DFT results

Compound	Space group	System	Method	Remark	Enthalpy of formation [eV atom⁻¹]
ScLaBiFeO₆	R3	-	DFT-PBEsol	not the ground state	-2.39
LuVAs2Cl2	Pm	sheet, 1 layer	PBE+D3(BJ)	-	-0.78
GeSiO₄	P2₁/c	-	MS2	doubtful: it includes the strain energy of another functional's geometry	-2.29
In₂GaAlAs₃N	Pm	-	MACE-MPA-0 (machine-learned potential)	-	-0.27